First-principles data

Compound, Symmetry, Theory, Maximum hole effective mass over all directions [mₑ], Effective hole mass for density of states calculations [mₑ], NV (300 K) [per cm³]
Cu9SbAs2S12, I-42m, HSE06 with spin–orbit coupling, 0.71, 1.3, 3.9e+19
Ba4Bi2O, I4mm, HSE06 with spin–orbit coupling, 2.2, 0.27, 3.5e+18
Ag3 Sb1 Se4, "I-42m, tetragonal", HSE06 with spin–orbit coupling, 0.73, 1.0, 2.6e+19
O2 Pd1, "P4₂/mnm, tetragonal", HSE, 2.7, 6.9, 4.6e+20
kesterite Cu2ZnSnSe4, I-4, HSE06 with spin–orbit coupling, 0.68, 0.80, 1.8e+19
BiSb3Te6, R-3m, HSE06 with spin–orbit coupling, 0.34, 0.54, 9.8e+18